Calculated properties

With r2SCAN+rVV10, we obtain for Sr2Ca3Sb4 (#14) a distance to the convex hull of 0.0 meV per atom, a cohesive energy per atom of 3.65 eV/atom, a density of 4.54 g/cm3 and a formation energy with SOC of -1.235 eV/atom.